Compound	Case	Theory	Result
first intermediate in the aqueous cleavage of the Ge-Ge bond of GeH2(GeH3)-GeH3 (a cluster model of germanium) by F⁻	4 further explicit waters, etchant at 1 mol/L, direct path with no adduct; at this point: with the bond broken and a new group on the center	B3LYP-D4/C-PCM	d(Ge–Ge) for the bond to the leaving group 3.578 Å; new Ge–F bond length 1.886 Å; entering group–reaction centre–leaving group bond angle 160 deg
transition state in the aqueous oxidation of the Ge-Ge bond of GeH2(GeH3)-GeH3 (a cluster model of germanium) by H2O2 with F⁻	3 further explicit waters, etchant at 1 mol/L, its parts already together, one-step oxidation; at this point: 2 Ge-O bonds form, Ge-Ge breaks, O-O breaks and H transfer	B3LYP-D4/C-PCM	d(Ge–Ge) for the bond to the leaving group 2.540 Å; imaginary frequency magnitude 542 cm⁻¹; r(Ge–O, forming) 2.554 Å; entering group–reaction centre–leaving group angle 50 deg